AgPS2 (C2/c) by r²SCAN shifted to the HSE06 gap => refractive index (589 nm, 32° from c) 2.66, refractive index n_b at 589 nm 2.81, principal refractive index at 589 nm (32° from a) 2.91
PoSSe (P2_1/m) by r²SCAN shifted to the HSE06 gap + SOC => refractive index n_b at 589 nm 4.91, refractive index n in the crystallographic c direction at λ = 589 nm 4.94, refractive index n along [100] at λ = 589 nm 4.99
InMnScTe3 (P2_1/m) by r²SCAN+rVV10 shifted to the HSE06 gap => principal refractive index at 589 nm (24° from a) 3.94, refractive index (589 nm, 41° from c) 4.41, refractive index n_b at 589 nm 4.53
C28H12F4N4O2S2 (P-1) by r²SCAN+rVV10 shifted to the HSE06 gap => refractive index (589 nm, 34° from c) 1.81, principal refractive index at 589 nm (38° from a) 1.57, index of refraction at 589 nm along a principal axis tilted 35° from b 2.15
Na4CaP2 (R-3m) by r²SCAN shifted to the HSE06 gap => real part of the refractive index at 589 nm with the electric field perpendicular to c 3.12, refractive index n in the crystallographic c direction at λ = 589 nm 3.19
CoNiO6Pu (P-31c) by r²SCAN+U shifted to the HSE06 gap => real part of the refractive index at 589 nm with the electric field perpendicular to c 3.06, refractive index n in the crystallographic c direction at λ = 589 nm 2.78
rubidium indium molybdate (P-3m1) by r²SCAN shifted to the HSE06 gap => real part of the refractive index at 589 nm with the electric field perpendicular to c 1.82, refractive index n in the crystallographic c direction at λ = 589 nm 1.86
Nb2O6Pd (C2/c) by r²SCAN shifted to the HSE06 gap => refractive index n_b at 589 nm 2.32, refractive index (589 nm, 18° from c) 2.37, principal refractive index at 589 nm (28° from a) 2.69
CeLi2S3 (C2/c) by r²SCAN shifted to the HSE06 gap => principal refractive index at 589 nm (3° from a) 2.88, refractive index n_b at 589 nm 3.01, principal refractive index at 589 nm (axis nearly normal to the ab plane) 3.11
Br2ErGeHo (P3m1) by r²SCAN+rVV10 shifted to the HSE06 gap => real part of the refractive index at 589 nm with the electric field perpendicular to c 2.45, refractive index n in the crystallographic c direction at λ = 589 nm 3.07
AlAsOYb (Pmc2_1) by r²SCAN shifted to the HSE06 gap => refractive index n along [100] at λ = 589 nm 2.82, refractive index n_b at 589 nm 2.48, refractive index n in the crystallographic c direction at λ = 589 nm 2.52
AgSe2Y (P2_12_12_1) by r²SCAN shifted to the HSE06 gap => refractive index n along [100] at λ = 589 nm 2.90, refractive index n_b at 589 nm 3.01, refractive index n in the crystallographic c direction at λ = 589 nm 3.00
Ag2Cr2PS6 (C2/m) by r²SCAN shifted to the HSE06 gap => principal refractive index at 589 nm (35° from a) 3.27, refractive index (589 nm, 35° from c) 3.27, refractive index n_b at 589 nm 4.03
LiCoGaF6 (P42nm) by r²SCAN+U shifted to the HSE06 gap => real part of the refractive index at 589 nm with the electric field perpendicular to c 1.48, refractive index n in the crystallographic c direction at λ = 589 nm 1.50
I7SeV3 (P1) by r²SCAN+U+rVV10 shifted to the HSE06 gap => principal refractive index at 589 nm (43° from a) 2.18, index of refraction at 589 nm along a principal axis tilted 42° from b 2.49, refractive index (589 nm, 49° from c) 2.56
Tl2UO2Cl4 (C2/m) by r²SCAN+rVV10 shifted to the HSE06 gap => refractive index (589 nm, 47° from c) 1.99, refractive index n_b at 589 nm 2.04, principal refractive index at 589 nm (38° from a) 2.05